Simulation summary

The (100) face of orthorhombic ordered Ta0.25Nb0.75S2 (space group Cmmm, orthorhombic) (8.5 Å slab) was studied in PET-MAD-S 1.6 (machine-learned potential), where its γ_surf equals 0.32 J/m^2.

The (11-20) face of hexagonal CaCdGeP2 (space group P63mc, hexagonal) (5.9 Å slab) was studied in GGA-PBE (remark: doubtful: it includes the strain energy of another functional's geometry), where its γ_surf equals 0.68 J/m^2.